DFT results

According to PBEsol+D3(BJ), a neutral Cs-on-Ag antisite in Cs2LuAgCl6 in Fm-3m (40-atom cell, from the pure elements) (remark: doubtful: it includes the strain energy of another functional's geometry) has an E_f of -2.72 eV.

At the SevenNet-0 (machine-learned potential) level, neutral O at an interstitial site (O_i) in Ca3Ga4Al2 in C2/m (27-atom cell, μi = μi(pure element)) shows an E_f of -3.93 eV.